With r2SCAN+SOC, we obtain for the (110) surface of Ta4Mo5 (space group I4/mmm) (6.8 Å film) a WF of 4.8 eV. Calculations on a (100)-oriented surface of Ir3RhAl4 (space group I4/mmm, tetragonal) (4.2 Å thick film) with HSE yield a WF of 5.0 eV. With r2SCAN+SOC, we obtain for a (010)-oriented surface of IrRh2In3 (space group Cmmm, orthorhombic) (13.1 Å thick film) a WF of 4.7 eV. With r2SCAN+rVV10, we obtain for a (110)-oriented surface of ScPdAg (space group I4mm, tetragonal) (9.7 Å thick film) a WF of 3.9 eV. With HSEsol, we obtain for the (110) surface of Mg4RhNi (space group P4/mmm) (6.6 Å film) a WF of 3.9 eV. Calculations on a (010)-oriented surface of Pd3In2As (space group Cmc2_1, orthorhombic) (10.2 Å thick film) with r²SCAN yield a WF of 4.5 eV. Calculations on a (101)-oriented surface of Ba2CaCu2ZnO6 (space group P4/mmm, tetragonal) (7.3 Å thick film) with HSE12s yield a WF of 4.0 eV. Calculations on a (10-10)-oriented surface of BaNi3 (space group R-3m, rhombohedral) (11.7 Å thick film) with HSE yield a WF of 3.0 eV. With optB88-vdW, we obtain for a (010)-oriented surface of Y6As5Bi (space group C2/m, monoclinic) (6.2 Å thick film) a WF of 4.0 eV. With HSE, we obtain for a (010)-oriented surface of Sc6Au5Ga (space group Cmmm, orthorhombic) (7.1 Å thick film) a WF of 3.7 eV. With GGA-PBEsol, we obtain for the (100) surface of FeIr2Pt (space group I-4m2) (3.8 Å film) a WF of 5.2 eV. Calculations on a sheet of SbSe2 with HSE yield a WF of 5.5 eV. Calculations on the (100) surface of NbMo4 (space group I4/m) (10.6 Å film) with GGA-PBEsol yield a WF of 4.3 eV. With GGA-PBEsol, we obtain for a (110)-oriented surface of RhNiCuGa (space group F-43m, cubic) (10.2 Å thick film) a WF of 5.0 eV. Calculations on a (110)-oriented surface of RuCuZn2 (space group Fm-3m, cubic) (6.2 Å thick film) with HSE yield a WF of 4.7 eV. Calculations on a (110)-oriented surface of Ir2Rh (space group I4/mmm, tetragonal) (9.5 Å thick film) with r²SCAN yield a WF of 5.4 eV. Calculations on the (110) surface of MgY2Ag (space group P4/mmm) (13.0 Å film) with HISS yield a WF of 3.6 eV. With r²SCAN, we obtain for the (110) surface of Ti5Co4Cu (space group P4/mmm) (8.3 Å film) (remark: doubtful) a WF of 4.1 eV. With HSE, we obtain for a (010)-oriented surface of Sr2Au3Ag (space group Cm, monoclinic) (9.4 Å thick film) a WF of 3.3 eV. With GGA-PBEsol, we obtain for a (100)-oriented surface of Pd6SnTe2 (space group I4mm, tetragonal) (6.0 Å thick film) a WF of 4.7 eV. Calculations on a (010)-oriented surface of TiAl5 (space group C2/m, monoclinic) (17.1 Å thick film) with r²SCAN yield a WF of 4.0 eV. With mTASK, we obtain for a (11-20)-oriented surface of SrLaPd2As2 (space group P-3m1, trigonal) (4.3 Å thick film) a WF of 3.2 eV. Calculations on a (101) film of YNi2Cu4 (about 8 Å thick (on the ordered crystal's own axes), with Pd for the outermost Cu) with HSE yield a WF of 4.6 eV. Calculations on a (010)-oriented surface of TaRhP (space group Pnma, orthorhombic) (5.6 Å thick film) with GGA-PBEsol yield a WF of 4.7 eV.